compound & space group & system & functional & result \\
\hline
Ag3ZnIn & P21/m & - & r2SCAN & ΔHf 0.0 eV atom⁻¹ \\
Sc4V2O9 & P-3c1 & (0001) surface & r2SCAN & surface energy γ 1.4 J/m^2 \\
La3Lu2Ga3O12 & Ia-3d & (100) surface & r2SCAN & surface energy γ 1.4 J/m^2 \\
GaCo2Li3O6 & #12 & - & r2SCAN+U & ε(0) 13 \\